DFT results

Task: estimate the SOGGA11 result for ZrMgS2 (space group P6_3/mmc, #194).
Answer: frequency of the lowest Γ-point optical mode (negative values denote imaginary frequencies) 79.25 cm⁻¹

Q: What does MACE-MPA-0 (machine-learned potential) give for Rh4Cr (space group I4/m, #87)?
A: The frequency of the lowest Γ-point optical mode (negative values denote imaginary frequencies) is 132.6 cm⁻¹.

Q: What does PBEsol give for NbIr2Al5 (space group I4/mmm)?
A: The frequency of the lowest Γ-point optical mode (negative values denote imaginary frequencies) is 109.7 cm⁻¹.

Q: What does MACE-MPA-0 (machine-learned potential) give for BePbHgSe3 (space group Cm)?
A: The frequency of the lowest Γ-point optical mode (negative values denote imaginary frequencies) is 18.63 cm⁻¹.

Q: What does PBEsol give for AuTi3 (space group Pm-3m, #221) (in the Ti3Cu lattice)?
A: The frequency of the lowest Γ-point optical mode (negative values denote imaginary frequencies) is 171.4 cm⁻¹.

Task: estimate the PBEsol result for ordered Ta0.5Nb0.5Ni2 (space group P-3m1, #164).
Answer: frequency of the lowest Γ-point optical mode (negative values denote imaginary frequencies) 78.32 cm⁻¹

Q: What does PBEsol give for SnPbMg2Se4 (space group Pmm2, #25)?
A: The frequency of the lowest Γ-point optical mode (negative values denote imaginary frequencies) is 25.68 cm⁻¹.

Task: estimate the SevenNet-0 (machine-learned potential) result for Ti2V3Cu (space group R-3m).
Answer: frequency of the lowest Γ-point optical mode (negative values denote imaginary frequencies) 104.8 cm⁻¹